Simulation summary

Calculations on Cd substituting for Al (7-fold site) in LaAl3Ge2 (space group P63/mmc) (1 in 18) with HSE06 yield a density of states within about 0.4 eV of the Fermi level of 0.374 states/eV per atom.

With optB88-vdW, we obtain for PdLa2Si3 (space group P6/mmm) a density of states within about 0.4 eV of the Fermi level of 0.422 states/eV per atom.

Calculations on the point defect As_Si (site 2 of 2) in Ni2Pt4GeSi2 (space group Pm) (1 in every 8 substituted) with HSE06 yield a density of states within about 0.4 eV of the Fermi level of 0.134 states/eV per atom.

With LDA, we obtain for the neutral point defect Vac_Pd (site 6 of 7) in Pd13Pt2 (space group P-1) (supercell size: 30 atoms) a density of states within about 0.4 eV of the Fermi level of 1.703 states/eV per atom.

Calculations on Ce2Pd2In (space group P4/mbm) with PBEsol yield a density of states within about 0.4 eV of the Fermi level of 3.574 states/eV per atom, a spin polarisation near the Fermi level of 10.20 % and a largest spin moment on one atom of 0.108 μB.

Calculations on Mo3Ta2C2N3 (space group P3m1) with MS-B86bl (remark: doubtful) yield a density of states within about 0.4 eV of the Fermi level of 0.235 states/eV per atom.

Calculations on Si substituting for Ge (next to 4 Ge and 4 Hf) in HfAgGe2 (space group P4/nmm) (1 in 16) with HSE06 yield a density of states within about 0.4 eV of the Fermi level of 0.339 states/eV per atom.

With v2-sregTM, we obtain for D019 InTi3 (remark: doubtful: the average over energy may be far from the value at the Fermi level itself, and can even change the other way) a density of states within about 0.4 eV of the Fermi level of 1.219 states/eV per atom.

With r2SCAN, we obtain for Sc4C2F (space group R-3m) a density of states within about 0.4 eV of the Fermi level of 0.561 states/eV per atom.

Calculations on HfTe2 (space group P63mc) with HISS (remark: doubtful) yield a density of states within about 0.4 eV of the Fermi level of 0.086 states/eV per atom.

With PBEsol, we obtain for the point defect Sn_Ti in Ti2CaO4 (space group Cmcm) (1 in every 12 substituted) a density of states within about 0.4 eV of the Fermi level of 0.408 states/eV per atom.

Calculations on Nb4W2C5 (space group C2) with PBEsol yield a density of states within about 0.4 eV of the Fermi level of 0.389 states/eV per atom.

Calculations on Ni3PdB2 (space group Fmm2) with PBEsol yield a density of states within about 0.4 eV of the Fermi level of 0.595 states/eV per atom.

With PBEsol, we obtain for the neutral point defect Ag_In in InAg2Zr (space group P4mm) (supercell size: 32 atoms) a density of states within about 0.4 eV of the Fermi level of 0.634 states/eV per atom.

Calculations on Ba substituting for Ca (14-fold site) in Ca2PdAu3In2 (space group P3m1) (1 in 8) with HSE12s yield a density of states within about 0.4 eV of the Fermi level of 0.370 states/eV per atom.

Calculations on the point defect Zn_Fe (site 2 of 5) in CoFe5 (space group P-3m1) (x_Zn = 10%) with r2SCAN (remark: doubtful: the cells may be in different spin or electronic states, so their differences needn't come from the stated change) yield a density of states within about 0.4 eV of the Fermi level of 0.951 states/eV per atom.